{"compound": "monoclinic W2AlInSe8", "space_group": "Cm", "method": "r²SCAN-L", "remark": "doubtful: it includes the strain energy of another functional's geometry", "E_f [eV per atom]": -0.43}